According to optB88-vdW, In2GaZnAu4Ba2 [C222, no. 21] (remark: doubtful: it relaxed to a cell whose proportions differ from the given one's by over 8%) has a calculated band-gap energy of 0.00 eV.